DFT results

unmodified cobalt (0001), ordered monolayer of the amine C10H6F17N (R-NH2 → RNH2*, R = 1H,1H,2H,2H-perfluorodecyl), 3.81 molecules per nm², 2 per cell; optB88-vdW on rev-vdW-DF2 geometries (remark: not checked against measurements; noisy by about 0.05 eV); work function of the uncoated surface: 5.24 eV
Ge, gallium–vacancy pair (GaGe–VGe), at the measured lattice, charge -2, spin 1/2, about Cs symmetry, nucleus: Ge with 3 Ge at 2.49 to 2.52 Å, with the most spin, mean of 2 alike; r²SCAN on HSE06 geometries (remark: probably depends on the cell's size; sensitive to the k-mesh; the isotropic part lacks core polarization); isotropic ⁷³Ge hyperfine coupling a: -143 MHz; axial ⁷³Ge hyperfine coupling b (A∥ = a + 2b): -6.53 MHz
the transition state for diffusion of H into the Al-terminated Al3Ti(110) surface, the most weakly bound atom of an adsorbed layer of 10.0 H atoms/nm² (7 per cell), with the others left on the surface, between its most stable site on the surface and that up to 2.15 Å deep; rev-vdW-DF2; vibrational frequency of H in the fixed host (lower of two modes across the path): 871 cm⁻¹; vibrational frequency of H in the fixed host (higher of two modes across the path): 1905 cm⁻¹
Bi3SbTe6 (R-3m), As on Te's site, an ordered alloy, on the 6c site with 3 Bi neighbours at a mean 3.07 Å, with the pure elements as reservoirs; rev-vdW-DF2 with HSE06 band edges (remark: not checked against measurements); formation energy with Fermi level in mid gap: 0.59 eV; most stable charge with Fermi level in mid gap: -1 e
Ti5Si3 (No. 193), jump of one host Si atom into a neighboring Si vacancy, 3.97 Å jump with fractional vector 0.39, 0.61, 0; r2SCAN (remark: not checked against measurements; not relaxed in its magnetic state; another atom leaves its site on the way); energy barrier: 5.42 eV
Si (001) (2×1 phase, H-capped elsewhere), gain peak (mostly the Si-H stretch of SiH bonded to three Si) in the infrared difference spectrum (after less before, reacting groups only, field normal to the surface, 20 cm-1 line width) of the step BH3(g) → BH2* + H* (at neighbouring atoms of two dimers in one row (bare Si and bare Si)), 2.4 nm² cell; r²SCAN+rVV10 (remark: not checked against measurements; the product may have lower forms); infrared intensity gained (per cell, as that of one line of the same height): 11 km/mol
bare NiSi(010), in the setting Pnma, whose b is the shortest axis, C atom (in C6H7; bonded to H and 2 C, and to Si of the surface) of reacted Pt(MeCp)Me3 (split into C2H6Pt (on Ni and Si), C6H7 (on Ni and Si) and CH3 (on Si)), coverage 0.89 per nm²; r²SCAN+rVV10 (remark: the thin slab distorts; the surface is metastable, as it has a lower form; other products may be lower); bond length C-H: 1.09 Å; shortest bond length C-C: 1.49 Å; longest bond length C-C: 1.50 Å; bond length C-Si (to the surface): 1.92 Å; height above the adsorbate-free surface's top heavy atom: 1.9 Å
alpha-quartz SiO2 (No. 154), defect pair of an arsenic substitutional on silicon and a gallium substitutional on silicon (AsSi–GaSi), charge +1, spin 1/2, about C1 symmetry, nucleus: Si with 4 O at 1.60 to 1.63 Å, 3.85 Å from the atom with the most spin; PBEsol on HSE06 geometries (remark: HSE06, which gave the structure, may spread the hole too far); net spin on the atom (in its Voronoi cell): 0.000 electrons
GaN, defect pair of a manganese substitutional on gallium and a hydrogen interstitial (Mn_{Ga}–H_{i}), net spin 4 μB at charge +1 and 5 μB at charge 0; HSE06; mass-weighted displacement ΔQ between the charge states (+1/0): 1.74 amu^½ Å; largest displacement of an atom between the charge states (+1/0): 0.19 Å
surface-hydroxylated anatase TiO2(001) (4.7 OH_t/nm²), Si atom (bonded to 2 H and 2 Cl, and to O of the surface) of intact adsorbed SiH2Cl2, coverage 0.78 per nm²; r²SCAN ΔSCF on r²SCAN+rVV10 geometries (remark: not checked against measurements; the real surface's full reconstruction is left out; partly dissociated, with a bond stretched by over 18%); core-level Si 2p3/2 binding-energy shift (relative to Si bonded to 2 H and 2 Cl in gaseous SiH2Cl2): -1.20 eV; initial-state part of the Si 2p3/2 shift (relative to Si bonded to 2 H and 2 Cl in gaseous SiH2Cl2): 0.38 eV; final-state (screening) part of the Si 2p3/2 shift (relative to Si bonded to 2 H and 2 Cl in gaseous SiH2Cl2): -1.58 eV
clean C54-TiSi2(001), C atom (bonded to 3 H and C; one of 6 alike) of intact adsorbed Ti(OiPr)4, coverage 0.64 per nm²; RPBE ΔSCF on r²SCAN+rVV10 geometries (remark: its lab check passed, but had no case like this; the thin slab distorts; the surface is metastable, as it has a lower form; the hole is probably overscreened in this small cell; a charge-transfer final state, so the main line may lie higher); core-level C 1s binding energy (from the Fermi level, calibrated to one measured line): 285.34 eV
carbon atom adsorbed on the (100) surface of tungsten, 1.2 C atoms/nm², most stable site; rev-vdW-DF2; largest displacement of a host atom: 0.41 Å; strain energy of the host lattice: 0.66 eV
m-ZrO2, palladium substitutional on zirconium (PdZr), charge -1, spin 1/2, about C1 symmetry, nucleus: O with 1 Pd at 1.97 Å and 2 Zr at 2.06 to 2.09 Å, 1.97 Å from the atom with the most spin; PBEsol on HSE06 geometries; isotropic ¹⁷O hyperfine coupling a: -8.04 MHz; axial ¹⁷O hyperfine coupling b (A∥ = a + 2b): -4.33 MHz; quadrupole coupling eQVzz/h of ¹⁷O: -6.20 MHz; net spin on the atom (in its Voronoi cell): 0.024 electrons
a free-standing (110) film of 6 cation layers cut from tetragonal (P42/nmc) Hf0.5Zr0.5O2, indexed on a 3.6 × 3.6 × 5.2 Å cell, Hf and Zr in alternate planes, with 2 × (O added as a peroxide) on each face per 26 Å² cell; r²SCAN on r²SCAN+rVV10 geometries (remark: not checked against measurements; it may have no barrier to the lower form; only metastable); surface energy (mean of both faces, relative to the crystal and free O2 at 0 K): 1.89 J/m2; energy relative to the bulk monoclinic (P21/c) phase and free O2 at 0 K: 628.7 meV per cation
sublimation Ga2(C11H23NO3)2(Me)2(s) → Ga2(C11H23NO3)2(Me)2(g) (C11H23NO3 has SMILES COCCN(CC(C)(C)[O-])CC(C)(C)[O-]), molecular crystal, space group P-1, 1 formula unit per primitive cell, hypothetical packing copied from the Al analogue; r²SCAN+rVV10//rev-vdW-DF2 (remark: the same calculation in rev-vdW-DF2 missed its lab check on differences between like compounds); static sublimation energy (no vibrations): 209.2 kJ/mol; sublimation enthalpy at 298 K: 202.3 kJ/mol
α-Al2O3 (R-3c), C on O's site next to Ga on Al's site, charge +3, spin 1/2, about C1 symmetry, nucleus: Al with 5 O at 1.76 to 2.08 Å and 1 C at 2.16 Å, 2.16 Å from the atom with the most spin; HSE06; quadrupole coupling eQVzz/h of ²⁷Al: 5.97 MHz; field-gradient asymmetry η: 0.82; net spin on the atom (in its Voronoi cell): 0.037 electrons; net s spin on the atom (in its PAW sphere): 0.003 electrons; net p spin on the atom (in its PAW sphere): 0.008 electrons; net d spin on the atom (in its PAW sphere): 0.007 electrons
entrance-channel complex for gas-phase formation of W(SiHBrCl)Br4 from WBr5 and SiHCl by insertion, doublet; PW6B95-D3(BJ)//ωB97X-D3(BJ) (remark: not checked against measurements; strong spin-orbit coupling is left out); enthalpy at 298 K relative to the separated reactants: -130.1 kJ/mol
step AlI2* + CuCl* → AlClI2* + Cu* on the η2-CuAl(001) surface terminated by Al/Cu (setting b < c < a); rev-vdW-DF2 (remark: this method missed its lab check); activation barrier from the separately adsorbed reactants: 0.37 eV
Ni substituting for Co at the Σ5 (310)[001] symmetric tilt grain boundary in fluorite CoSi2, one solute atom per 0.89 nm²; RPBE (remark: not checked against measurements; the host has moments that may be an artifact; the fracture surfaces are metastable); Rice-Wang change in the work of separation per solute atom (negative if embrittling) (solute at its most stable site on either fracture surface): -0.24 eV
the aqueous cleavage of the Si-Si bond of Si(SiH3)3-SiH3 (a cluster model of silicon) by OH⁻, 3 further explicit waters, etchant at 1 mol/L, associative path; r²SCAN-D4/SMD//B3LYP-D4 (remark: this method missed its lab check; no saddle was found, so a constrained structure stands in for it; in ωB97M-V/SMD it lies below a neighboring minimum, so is no barrier from that side); Gibbs energy of the second transition state relative to the separated reactants (Si-Si breaks, 25 °C): 47.6 kJ/mol
amorphous Ga2O3, Ga atom (bonded to 5 O; 3.96 Å from the defect) at an O vacancy (charge 0; the missing O was bonded to 3 Ga; nearest metals Ga at 1.7 Å, Ga at 1.7 Å, Ga at 2.1 Å, Ga at 3.1 Å and Ga at 3.2 Å); HSE06 on r²SCAN geometries (remark: such values missed their lab check; a learned potential made the glass); quadrupole coupling C_Q of ⁷¹Ga: 24.3 MHz
solid In(C8H7F3NO2)3 (C8H7F3NO2 has SMILES Cc1nc(C=C([O-])C(F)(F)F)oc1C), molecular crystal, space group Pbca, 8 formula units per primitive cell, hypothetical packing copied from the Al analogue; PBE0-D4//rev-vdW-DF2 (remark: the same calculation in rev-vdW-DF2 missed its lab check on differences between like compounds); static sublimation energy (no vibrations): 146.5 kJ/mol; sublimation enthalpy at 298 K (estimated as the static energy minus 2RT): 141.6 kJ/mol; D4 dispersion part of the static sublimation energy: 168.4 kJ/mol
a-InGaO (In:Ga = 3:1), O vacancy with one H 3.4 Å away (charge 0; as H on metal; the missing O was bonded to 2 In and 1 Ga; the metals nearest to the vacant site are In at 2.0 Å, In at 2.1 Å, In at 3.4 Å, In at 3.5 Å and In at 3.7 Å); HSE06 (remark: not checked against measurements; a learned potential made the glass); energy relative to the mean of the two neighbouring charge states (positive if this form is never stable): 1.31 eV
reaction Sc(Me-amd)3* → Sc(CH3NC(CH3)NCH2)(Me-amd)2* + H* on Al/Sc-terminated Al3Sc(111) precovered with 6.9 H per nm², 2.03 nm² cell, Me-amd: N,N'-dimethylacetamidinate; rev-vdW-DF2 (remark: the layer rearranges into a higher form than its reference, and a lower one may exist; the search may have missed a lower arrangement of the layer); C-H distance in the transition state (breaking bond): 1.75 Å; magnitude of the transition state's imaginary frequency (rigid slab): 685 cm-1; net Bader charge on the adsorbate in the transition state: -1.37 e; zero-point correction to the forward barrier: -0.22 eV
fluorinated ZnO(10-10) (wurtzite) with F at 11.9 per nm², Cl atom (in Cl4Ta; bonded to Ta; one of 2 alike) of reacted TaCl5 (split into Cl4Ta (on F, O and Zn) and Cl (on Zn)), coverage 0.75 per nm²; PBEsol ΔSCF on r²SCAN+rVV10 geometries (remark: its lab check passed, but had no case like this; the surface is metastable, as it has a lower form; other products may be lower); core-level Cl 2p3/2 binding energy (from the vacuum level of the adsorbate-free surface, calibrated to one measured line): 205.62 eV
pristine Ta-terminated θ-TaN (0001) surface, ordered monolayer of the amine C4H11N (R-NH2 → RNH2*, R = butyl), 3.84 molecules per nm², 2 per cell; rev-vdW-DF2; number of gauche bonds in the tails: 0 per cell; mean number of bonds to the surface: 1 per molecule; mean bond length from the molecule's N to the surface's Ta: 2.34 Å
MgO, defect pair of a nitrogen substitutional on oxygen and the magnesium vacancy (NO–VMg), charge -1, spin 1, about C2v symmetry, nucleus: O with 6 Mg at 2.09 to 2.11 Å, 3.01 Å from the atom with the most spin, mean of 2 alike; PBEsol on HSE06 geometries; isotropic ¹⁷O hyperfine coupling a: 1.47 MHz; axial ¹⁷O hyperfine coupling b (A∥ = a + 2b): -0.13 MHz; net spin on the atom (in its Voronoi cell): -0.003 electrons
A-La2O3, nickel substitutional on lanthanum (NiLa), net spin 4 μB at charge +1 and 3 μB at charge 0; HSE06 (remark: the same atoms are lower as another defect; the host also self-traps holes; from an extrapolated curve; such barriers missed their lab check, and real ones can be far lower); classical capture barrier from the configuration-coordinate curves (hole capture at charge 0): 0.02 eV; Marcus capture barrier (hole capture at charge 0): 0.03 eV
amorphous Si3N4 with 4.3 NH2 and 4.3 NH per nm², etch step (*N)2(*NH)SiF + HF(g) → (*N)(*NH)SiF2 + *NH (HF breaking the Si-N back bond (to *N)), at the Si that starts bonded to F at 1.61, N at 1.70, N at 1.78 and N at 1.82 Å, whose 1.78 Å bond breaks, 1.16 nm² cell; r²SCAN+rVV10 (remark: not checked against measurements; its edge-sharing tetrahedra may be unusually reactive; one patch of a glass that a learned potential made; one site of one small amorphous model; the surface is metastable, as it has a lower form); reaction energy (from the separated reactants to the product): -1.39 eV
RuSi (No. 221), in hydrostatic tension; r2SCAN (remark: past the first instability in r2SCAN); lowest phonon frequency (over a small supercell's wavevectors without the translations, negative if imaginary, at 6% mean linear strain): -0.71 THz; lowest phonon frequency (over a small supercell's wavevectors without the translations, negative if imaginary, at 8% mean linear strain): -3.62 THz; lowest phonon frequency (over a small supercell's wavevectors without the translations, negative if imaginary, at 12% mean linear strain): -5.41 THz
IrO(chd)* → Ir(chd)* + O* on the Ir(211) surface, chd: 1,3-cyclohexadiene; harmonic transition-state theory on optB88-vdW//rev-vdW-DF2 (remark: the same calculation in rev-vdW-DF2 missed its lab check on barriers; an adsorbate's ring lies on the surface, and has nearly left its metal; the saddle has no imaginary mode on a rigid slab); log10 of the forward rate constant in s⁻¹ (200 °C): 9.4; log10 of the forward rate constant in s⁻¹ (300 °C): 10.0; log10 of the forward rate constant in s⁻¹ (400 °C): 10.4
IrAl (No. 221), gold substitutional on iridium (AuIr); RPBE on r²SCAN geometries (remark: not checked against measurements); solution energy (against bulk Au and bulk Ir): 2.07 eV